Simulation summary

Task: estimate the GGA-PBEsol result for the (100) facet of MoFeGa (space group I4mm, #107) (5.7 Å film) (remark: doubtful).
Answer: density of states within about 0.2 eV of the Fermi level 1.205 states/eV per atom

Task: estimate the r²SCAN result for the (111) facet of L12 PtAu3 (9.3 Å film) (remark: doubtful).
Answer: density of states within about 0.2 eV of the Fermi level 0.425 states/eV per atom

Task: estimate the DFT-LDA result for the (001) facet of nickel monoboride (space group Cmcm, #63) (4.5 Å film).
Answer: density of states within about 0.2 eV of the Fermi level 0.349 states/eV per atom

Task: estimate the GGA-PBEsol result for ordered Ga0.5Al0.5 (space group Cm, #8).
Answer: density of states within about 0.2 eV of the Fermi level 0.391 states/eV per atom

Q: What does GGA-PBEsol give for AlCu (space group C2/m, #12)?
A: The density of states within about 0.2 eV of the Fermi level is 0.338 states/eV per atom.

Q: What does revPBE give for bcc iron (space group Im-3m, #229)?
A: The density of states within about 0.2 eV of the Fermi level is 0.923 states/eV per atom, the mean Fermi velocity is 4.152 10⁵ m/s, the spin polarisation near the Fermi level is 47.53 % and the largest spin moment on one atom is 2.191 μB.
In the lab, it shows an ordered moment of 2.2 μB (for Fe, polarized neutron diffraction).

Task: estimate the GGA-PBE result for the (001) facet of TiMo2Si6 (space group C222, #21) (19.5 Å film).
Answer: density of states within about 0.2 eV of the Fermi level 0.444 states/eV per atom

Q: What does r2SCAN+D4 give for the (111) facet of AuBi2 (space group Fm-3m, #225) (4.1 Å film)?
A: The density of states within about 0.2 eV of the Fermi level is 0.565 states/eV per atom.

Task: estimate the GGA-PBE result for WCr2P3 (space group P-6m2, #187).
Answer: density of states within about 0.2 eV of the Fermi level 0.550 states/eV per atom

Task: estimate the GGA-PBE result for the (10-10) facet of titanium monosilicide (space group P63/mmc, #194) (11.8 Å film).
Answer: density of states within about 0.2 eV of the Fermi level 0.563 states/eV per atom

Q: What does DFT-LDA give for the (001) facet of rock-salt silicon carbide (4.1 Å film)?
A: The density of states within about 0.2 eV of the Fermi level is 0.500 states/eV per atom.

Task: estimate the GGA-PBEsol result for the (001) facet of HfVO4 (space group P21/c, #14) (10.2 Å film).
Answer: density of states within about 0.2 eV of the Fermi level 0.386 states/eV per atom, spin polarisation near the Fermi level 99.88 % and largest spin moment on one atom 1.130 μB

Q: What does DFT-LDA give for CuPt-ordered In0.5Ga0.5Sb (space group R3m, #160) (remark: doubtful)?
A: The density of states within about 0.2 eV of the Fermi level is 0.026 states/eV per atom.

Task: estimate the revPBE result for FeCo2 (space group P-3m1, #164).
Answer: density of states within about 0.2 eV of the Fermi level 0.986 states/eV per atom, mean Fermi velocity 3.074 10⁵ m/s, spin polarisation near the Fermi level -57.20 % and largest spin moment on one atom 2.366 μB

Task: estimate the GGA-PBEsol result for the (110) facet of W4Mo3 (space group I4/mmm, #139) (6.7 Å film) (remark: doubtful).
Answer: density of states within about 0.2 eV of the Fermi level 1.021 states/eV per atom

Task: estimate the GGA-PBEsol result for the (110) facet of TaW3 (space group Fm-3m, #225) (6.7 Å film).
Answer: density of states within about 0.2 eV of the Fermi level 1.002 states/eV per atom

Q: What does r²SCAN give for the (10-10) facet of NiMn (space group R-3m, #166) (6.3 Å film) (remark: doubtful)?
A: The density of states within about 0.2 eV of the Fermi level is 1.556 states/eV per atom.

Q: What does DFT-LDA give for VNiF (space group R3m)?
A: The density of states within about 0.2 eV of the Fermi level is 1.013 states/eV per atom and the mean Fermi velocity is 2.437 10⁵ m/s.

Task: estimate the GGA-PBEsol result for a (001)-oriented slab of hafnium digermanide (about 9 Å thick, with Lu for the outermost Hf).
Answer: density of states within about 0.2 eV of the Fermi level 0.468 states/eV per atom

Task: estimate the DFT-LDA result for the (110) facet of TiCo2Hg (space group Fm-3m, #225) (6.4 Å film).
Answer: density of states within about 0.2 eV of the Fermi level 0.831 states/eV per atom

Task: estimate the GGA-PBEsol result for Al3Sn (space group I4/mmm, #139).
Answer: density of states within about 0.2 eV of the Fermi level 0.422 states/eV per atom and mean Fermi velocity 13.25 10⁵ m/s

Q: What does DFT-LDA give for PbSi5 (space group P3m1, #156)?
A: The density of states within about 0.2 eV of the Fermi level is 0.157 states/eV per atom.

Q: What does PW91 give for FeB-type zirconium monosilicide?
A: The density of states within about 0.2 eV of the Fermi level is 0.259 states/eV per atom.

Task: estimate the DFT-LDA result for an isolated sheet of HfSnSe2Te2 (space group Pm, #6) (2 layers) (remark: doubtful).
Answer: density of states within about 0.2 eV of the Fermi level 0.243 states/eV per atom

Task: estimate the GGA-PBEsol result for Fe3Al (space group Fm-3m).
Answer: density of states within about 0.2 eV of the Fermi level 0.887 states/eV per atom, mean Fermi velocity 2.404 10⁵ m/s, spin polarisation near the Fermi level -35.94 % and largest spin moment on one atom 2.307 μB
When it is measured, the ordered moment is 2.14 μB (D03, for Fe, the other Fe site, not Fe1).

Q: What does GGA-PBE give for La3Sn (space group Pm-3m)?
A: The density of states within about 0.2 eV of the Fermi level is 1.372 states/eV per atom and the mean Fermi velocity is 3.102 10⁵ m/s.

Task: estimate the DFT-LDA result for the (010) facet of B2NAs (space group C2/m, #12) (4.0 Å film).
Answer: density of states within about 0.2 eV of the Fermi level 0.205 states/eV per atom

Task: estimate the DFT-LDA result for an isolated sheet of vanadium disulfide (space group P-3m1, #164) (3 layers).
Answer: density of states within about 0.2 eV of the Fermi level 0.632 states/eV per atom

Q: What does r²SCAN give for CoCuAl (space group F-43m)?
A: The density of states within about 0.2 eV of the Fermi level is 1.199 states/eV per atom, the mean Fermi velocity is 2.521 10⁵ m/s, the spin polarisation near the Fermi level is -65.94 % and the largest spin moment on one atom is 1.406 μB.

Q: What does r²SCAN give for the (100) facet of PtAuSn8 (space group C222, #21) (9.7 Å film) (remark: doubtful: the cells may differ in a second way, such as a distortion that only some of them made, so their differences needn't come from the stated change)?
A: The density of states within about 0.2 eV of the Fermi level is 0.474 states/eV per atom.

Task: estimate the GGA-PBE result for PtCu2Al2 (space group C2/m, #12).
Answer: density of states within about 0.2 eV of the Fermi level 0.300 states/eV per atom, shear modulus (Hill average) 41.54 GPa, Young's modulus (Hill average) 113.8 GPa, Poisson's ratio (Hill average) 0.370, longitudinal speed of sound in a polycrystal 4.700 km/s and transverse speed of sound in a polycrystal 2.134 km/s

Q: What does r²SCAN give for the (10-10) surface of MoAl5 (space group P6322) (8.5 Å film)?
A: The density of states within about 0.2 eV of the Fermi level is 0.483 states/eV per atom.